Calculations on an O atom (bonded to 2 In and 1 Zn; 3.28 Å from the defect) at an O vacancy holding one H (charge -1; as H on metal; the missing O was bonded to 1 In, 1 Ga and 2 Zn; nearest metals Ga at 1.7 Å, Zn at 1.9 Å, In at 2.4 Å, Zn at 2.5 Å and Ga at 3.5 Å) in a-InGaZnO4 (cooling rate 3 K/ps) with DFT-r2SCAN (remark: not checked against measurements; a learned potential made the glass; it may ionize in a larger cell; metals trap two of the electrons, and in HSE06 such forms are almost never as stable as charge +1; without the cell's charged background, about 0.2 eV higher per unit of positive charge; with the core hole its sign may differ) yield an initial-state O 1s binding-energy shift (relative to its element's mean in the defect-free film) of -0.48 eV and an initial-state O 1s binding-energy shift (relative to the same atom without the defect) of -0.04 eV.